Within MS0, cubic Au$_{4}$SnSr (space group F$\bar{4}$3m, No. 216) (remark: doubtful: it includes the strain energy of another functional's geometry) is found to have an energy of formation of -0.45 eV per atom. Within PET-MAD-S 1.6 (machine-learned potential), orthorhombic AgAuLa$_{2}$Mg$_{4}$ (space group Amm2, No. 38) ((010)-plane biaxial strain: +2.4%) is found to have a volume of 25.1 Å³ per atom. monoclinic AgPd$_{5}$ (space group C2/m, No. 12) ((001)-plane biaxial strain: +1%) was studied in r2SCAN meta-GGA, where its density of states within about 0.2 eV of the Fermi level equals 1.626 states/eV per atom, its energy relative to the unstrained cell equals 2.525 meV/atom and its mean in-plane stress, positive in tension equals 2.513 GPa. Hf3PdO (space group Cmcm) was studied in HISS, where its density of states within about 0.2 eV of the Fermi level equals 0.400 states/eV per atom. BaSnO3 (space group R-3) (at 10 GPa) was studied in HSE06 hybrid DFT, where its calculated smallest direct gap equals 5.240 eV. As measured, BaSnO3 (cubic perovskite, Pm-3m) at ambient pressure has a smallest direct gap of 3.5 eV (approximate). tetragonal BaFScSn (space group P4/nmm, No. 129) was studied in r2SCAN meta-GGA, where its bulk modulus equals 40 GPa. Within r2SCAN meta-GGA, tetragonal Al$_{3}$Cr$_{4}$ (space group I4/mmm, No. 139) ((001)-plane biaxial strain: -1.6%) (remark: doubtful) is found to have a density of states within about 0.2 eV of the Fermi level of 0.204 states/eV per atom, a spin polarisation near the Fermi level of 70.76 %, a largest spin moment on one atom of 2.498 μB, an energy relative to the unstrained cell of 6.012 meV/atom and a mean in-plane stress, positive in tension of -4.618 GPa. Within QSGW, GaInO$_{3}$ II is found to have a calculated band gap of 4.48 eV. When GaInO3 (β-Ga2O3 type, C2/m) is measured, the band gap is 3.3 eV (approximate). Within rev-vdW-DF2, monoclinic Cl$_{6}$NO$_{2}$P (space group C2/m, No. 12) (remark: doubtful) is found to have a hole mass (harmonic mean over directions) of 2.478 m_e. cubic Au$_{3}$Mo$_{4}$O$_{12}$ (space group Im$\bar{3}$, No. 204) ((001)-plane biaxial strain: +2%) was studied in HSE06 hybrid DFT, where its density of states within about 0.4 eV of the Fermi level equals 0.214 states/eV per atom. hexagonal CoCuGe (space group P$\bar{6}$2m, No. 189) was studied in DFT-LDA, where its density of states within about 0.2 eV of the Fermi level equals 0.424 states/eV per atom. Within AM05+U, monoclinic B$_{2}$Cu$_{2}$S$_{3}$Se (space group Pc, No. 7) is found to have an onset of strong absorption (10 per μm) of 3.151 eV, a reflectance at 589 nm of 27.21 %, a refractive index at 589 nm of 3.181, an extinction coefficient at 589 nm of 0.001, a refractive index at 193 nm of 2.194 and an extinction coefficient at 193 nm of 1.697.